Calculated properties

When Al₂CuTi₆ (P-62m) is calculated with r2SCAN+SOC, the atomic volume is 16.3 Å³/atom.